r2SCAN molecular dynamics gives the recoil ejection of O from the surface of initially bare Ru(10-10), then modified (added O: 1.1 per nm²) (kick along the outward normal to the O atom, which has 3 O-Ru bonds to the surface and is outermost, 0.92 nm² cell at 0 K, one trajectory after a recoil of 6.261 eV) a max. O restoring force of 4.40 eV/Å, an outward normal displacement of O at peak force of 0.71 Å, an ejection angle from the surface normal as the O clears the surface of 42 degrees, a kinetic energy of the outgoing oxygen atom transverse to the surface normal as it comes free of 0.30 eV, an E$_{kin}$ of the slab at the instant the ejected O clears the surface of 0.10 eV and a greatest atomic displacement in the substrate at the instant the recoiling O escapes of 0.13 Å.